The (010) surface of TaSbO4 [Pbcn, #60] was studied in r2SCAN+rVV10 (remark: the crystal distorts in a learned potential), where its semi-local DFT electron affinity (EA) equals 3.44 eV and its E_vac − E_VBM (semilocal DFT) equals 6.13 eV.